DFT results

| Formula | Symmetry | Case | Theory | Remark | Result |
|---|---|---|---|---|---|
| clean α-Al<sub>2</sub>O<sub>3</sub>(0001) | - | top Al atom (originally bonded to 3 O) carrying 2 acnac (the surface has 2 H on its O atoms; acnac = 4-iminopent-2-en-2-olate), 1.37 nm^2 surface supercell | r2SCAN+rVV10 | a state may be metastable; crowded by its periodic images | Bader charge of the Al atom 2.60 e; net Bader charge of all ligands -1.73 e; outward relaxation of the Al atom 1.07 Å; shortest aluminum–surface bond length 1.81 Å; number of surface bonds retained by the Al atom 3 |
| potassium–manganese neutral-atom pair in isolation | - | lowest-lying state found, measured from the free-atom dissociation limit | scalar-relativistic r2SCAN | not checked against measurements | interaction potential at an internuclear distance of 1.1 Å 47.28 eV; interaction potential at an internuclear distance of 1.2 Å 31.72 eV; interaction potential at an internuclear distance of 1.3 Å 21.27 eV; interaction potential at an internuclear distance of 1.4 Å 14.45 eV; interaction potential at an internuclear distance of 1.5 Å 10.10 eV; interaction potential at an internuclear distance of 1.6 Å 7.190 eV |
| reaction Ti(CH3CH(CH3)O)(CH3C(CH3)O)* → Ti(CH3CH(CH3)O)* + CH3C(CH3)O* on Al-terminated Al3Ti(110) | - | - | harmonic transition-state theory on RPBE//rev-vdW-DF2 | the saddle has no imaginary mode on a rigid slab | log₁₀(k_−1/s⁻¹), reverse step, per site with θ = 1 for each reacting adsorbate, T = 300 °C 8.5 |
| amorphous In-Ga-Zn oxide (In:Ga:Zn = 1:2:1) | - | O atom (of a hydroxyl; neighbours In at 2.12 Å (which has 6 O), In at 2.31 Å (6 O); H at 0.967 Å; 0.97 Å from the defect) at interstitial H (charge +1; as a hydroxyl; nearest metals In at 2.7 Å, Ga at 2.9 Å, In at 2.9 Å, Ga at 3.2 Å and Ga at 3.3 Å), 1 eV broadening, energy scale calibrated to ZnO's measured peak | LAK with a full core hole on r2SCAN geometries | such values missed their lab check; a learned potential made the glass; includes a lasting rearrangement of the glass | O K-edge absorption onset at a cross section of 0.25 Mb 533.10 eV; O K-edge XAS centroid (528–548 eV) 538.95 eV; O K-edge NEXAFS peak position (1st of 2) 534.7 eV; O K-edge absorption peak energy (2nd of 2 peaks) 541.5 eV |
| gas-phase reaction Ge(NEt2)4 → Ge(NEt2)3 + NEt2 | - | - | a collision-limit estimate on ωB97M-V//PBE0-D3(BJ) | not checked against measurements | upper bound on log10(k∞/s⁻¹) at 200 °C -12.3; upper bound on log10(k∞/s⁻¹) at 300 °C -6.4; upper bound on log10(k∞/s⁻¹) at 400 °C -2.3 |
| wurtzite ZnO | P63mc | Br on O's site | r2SCAN with HSE06 band edges | a further charge may be stable; this method missed its lab check | highest stable charge q 1 e; lower end of the stable charge-state range 0.00 e |
| amorphous indium gallium oxide with an atomic In:Ga ratio of 1:5 | - | O atom (bonded to 1 In and 2 Ga; 2.64 Å from the defect) at an O vacancy holding one H (charge -1; as H on metal; the missing O was bonded to 3 Ga; nearest metals Ga at 2.1 Å, Ga at 2.2 Å, Ga at 2.3 Å, Ga at 3.1 Å and Ga at 3.7 Å) | HSE06 on r2SCAN geometries | such values missed their lab check; a learned potential made the glass; metals trap two of the electrons, and in HSE06 such forms are almost never as stable as charge +1; includes a lasting rearrangement of the glass | ¹⁷O quadrupolar coupling constant C_Q 6.98 MHz |
| breakdown of CH<sub>2</sub>CH already adsorbed on molybdenum (111) into CH<sub>2</sub>* and CH* | - | - | RPBE//rev-vdW-DF2 | - | activation energy from the adsorbed reactant 0.85 eV |
| an O vacancy holding one H in amorphous Ga-Zn oxide (Ga:Zn = 1:2) | - | - | DD-PBE0 | a learned potential made the glass; not checked against measurements | σ over sites of the lowest single-hop barrier for metal-bonded H to hydroxyl, charge +1 0.24 eV; standard deviation of the minimum single-jump activation energy across sites (H hopping among metals, charge +1) 0.73 eV |
| amorphous indium gallium zinc oxide with an atomic ratio of In:Ga:Zn = 3:1:2 | - | O atom (bonded to 3 In and 1 Zn; 2.58 Å from the defect) at interstitial H (charge +1; as a hydroxyl; nearest metals In at 2.6 Å, In at 2.6 Å, In at 2.7 Å, In at 3.1 Å and In at 3.3 Å) | LAK on r2SCAN geometries | such values missed their lab check; a learned potential made the glass; the sign means little, as η is near 1 | ¹⁷O quadrupolar coupling constant C_Q -1.12 MHz |
| amorphous SiO2 with 4.1 OH per nm² | - | reaction O-H* + HfCl4 → O-HfCl3* + HCl at a full inhibitor layer of HCOOH (bound by HCOOH + OH* → CHO2* + H2O; 4.1 per nm²), less one molecule per cell,, 1.45 nm² cell, gas at 10 Pa | transition-state theory on rev-vdW-DF2//r2SCAN+rVV10 | not checked against measurements; one patch of a glass that a learned potential made; the slab has a lower form; with estimated vibrations | log10 of the net rate per site in s⁻¹ at 150 °C, for this reaction in the absence of competing ones 2.9; log10 of the net rate per site in s⁻¹ at 250 °C, for this reaction in the absence of competing ones 2.2; log10 of the net rate per site in s⁻¹ at 350 °C, for this reaction in the absence of competing ones 1.7 |
| InGaZnO<sub>4</sub> in a low-density amorphous state at 5.24 g/cm³ | - | Zn atom (neighbours O at 1.88, 1.96 and 2.00 Å; nearest metal In at 3.02 Å; 2.09 Å from the defect) at an O vacancy (charge +1; the missing O was bonded to 1 In and 2 Zn; nearest metals Zn at 2.1 Å, Zn at 2.2 Å, In at 2.2 Å, Zn at 3.5 Å and In at 5.0 Å) | r²SCAN | a learned potential made the glass; this form is never the stable one in HSE06 | s-projected atomic spin population (PAW sphere) 0.006 electrons; p-electron spin moment of the atom within its PAW sphere 0.008 electrons; atomic d spin population ρ<sub>d</sub> within the PAW radius 0.013 electrons |
| β-Si<sub>3</sub>N<sub>4</sub>(0001) with surface group densities of 6.0 nm⁻² for NH<sub>2</sub> and 6.0 nm⁻² for NH | - | etch step (*N)2(*NH)Sn(NH2) + HF(g) + H2O(g) → (*N)2(*NH)SnF + H2O(g) + NH3(g) (HF replacing NH2, with H2O as the proton's relay; Sn in place of the reacting Si atom), supercell cross-section 1.50 nm² | r2SCAN+rVV10 | not checked against measurements | E<sub>coads</sub> (both molecules before reaction, negative when bound) -1.43 eV; E<sub>rxn</sub> (non-interacting products minus non-interacting reactants) -0.67 eV; ΔE<sub>rxn</sub> from isolated reactants to adsorbed products (before desorption) -1.62 eV; E<sub>des</sub> (both gaseous products together) 0.95 eV |
| amorphous indium gallium zinc oxide with an atomic ratio of In:Ga:Zn = 4:1:1 | - | O atom (bonded to 2 In and 2 Zn; to 2 In and 1 Zn without the defect; 3.87 Å from the defect) at interstitial H (charge -1; as a hydroxyl; nearest metals Ga at 2.5 Å, Zn at 2.7 Å, In at 2.7 Å, Zn at 3.1 Å and In at 3.2 Å) | HSE06 on r2SCAN geometries | such values missed their lab check; a learned potential made the glass; it may ionize in a larger cell; metals trap two of the electrons, and in HSE06 such forms are almost never as stable as charge +1 | ¹⁷O quadrupolar coupling constant C_Q 2.82 MHz |
| N,N'-dimethylacetamidinate adsorbates on the Co/Si-terminated CoSi<sub>2</sub>(110) surface | - | 1.21 nm² cell, Me-amd: N,N'-dimethylacetamidinate | optB88-vdW//rev-vdW-DF2 | not checked against measurements | ΔE<sub>f</sub> per adsorbate at θ = 0.8 nm⁻² (ref. CH<sub>4</sub>(g), NH<sub>3</sub>(g), H<sub>2</sub>(g)) 2.52 eV; ΔE<sub>f</sub> per adsorbate at θ = 1.6 nm⁻² (ref. CH<sub>4</sub>(g), NH<sub>3</sub>(g), H<sub>2</sub>(g)) 2.63 eV; ΔE<sub>f</sub> per adsorbate at θ = 2.5 nm⁻² (ref. CH<sub>4</sub>(g), NH<sub>3</sub>(g), H<sub>2</sub>(g)) 2.70 eV; ΔE<sub>f</sub> per adsorbate at θ = 3.3 nm⁻² (ref. CH<sub>4</sub>(g), NH<sub>3</sub>(g), H<sub>2</sub>(g)) 2.91 eV |
| the gas-phase dissociative ionization e⁻ + Hf(SH)3 → Hf(SH)2 + SH⁺ + 2 e⁻ | - | - | CCSD(T)//ωB97X-D3(BJ) | not checked against measurements | thermochemical onset at 0 K 14.12 eV |
| alpha-gallium nitride | - | nitrogen-site chlorine (Cl<sub>N</sub>), direction-averaged, q = +2, n<sub>def</sub> = 1e20 cm⁻³, carrier-phonon scattering not included | r2SCAN + T-matrix and Boltzmann transport | this method missed its lab check on dopants that give free carriers; the defect's scattering is probably a little low | LTC at room temperature with a 20 nm boundary MFP 15.3 W/m·K; LTC at room temperature with a 100 nm boundary MFP 32.4 W/m·K; LTC at room temperature with a 1000 nm boundary MFP 63.2 W/m·K |
| gas-phase ion-pair formation e⁻ + Ge(O)Me → GeO⁻ + CH3⁺ + e⁻ | - | - | PBE0-D3(BJ)//ωB97X-D3(BJ) | not checked against measurements | thermochemical onset at 0 K 10.34 eV |
| vapor-phase conversion of IrF<sub>6</sub> to Ir(CH<sub>3</sub>CH(CH<sub>3</sub>)O)F<sub>5</sub> by protonolysis with CH<sub>3</sub>CH(CH<sub>3</sub>)OH (byproduct HF) | - | - | PBE0-D3(BJ)//ωB97X-D3(BJ) | the same calculation in ωB97M-V missed its lab check on transition metals' reaction enthalpies; strong spin-orbit coupling is left out | enthalpy change from reactants to products at 298 K -69.4 kJ/mol |
| PdNiAs | P-62m | r²SCAN geometry | LAK | - | average carrier speed at the Fermi level 4.36 ×10⁵ m/s |
| c-[CCCH<sub>2</sub>CH<sub>2</sub>CCHCHCH<sub>2</sub>]* + O* → c-[CCCH<sub>2</sub>CHCCHCHCH<sub>2</sub>]* + OH* on Rh(211) | - | - | optB88-vdW//rev-vdW-DF2 | not checked against measurements | ΔE<sub>r</sub> (each adsorbed species calculated separately) -0.19 eV |
| gas-phase reaction MoO2(iPr-amd)2 + H2 → MoO2H(iPr-amd) + HiPr-amd | - | iPr-amd: N,N'-diisopropylacetamidinato | r2SCAN-D4//PBE0-D3(BJ) | not checked against measurements | reaction enthalpy change, ΔH<sub>rxn</sub> (298 K) 79.6 kJ/mol |
| the aqueous equilibrium [Zr(H2O)8]⁴⁺ + F⁻ ⇌ [ZrF(H2O)7]³⁺ + H2O | - | - | PBE0-D3(BJ)/SMD//B3LYP-D4 with 12 explicit outer waters | the same calculation in ωB97M-V/SMD missed its lab check; the method's mean absolute error on like measurements is 2.2 log units | base-10 logarithm of the binding constant K at 25 °C 10.0 |
| Zr⁻ production from gas-phase ZrCl by electron attachment with Cl atom loss | - | - | r2SCAN-D4//ωB97X-D3(BJ) | not checked against measurements; a ground state's spin is unsure; an atom's spin-orbit lowering may be too small | thermochemical onset at 0 K 4.42 eV |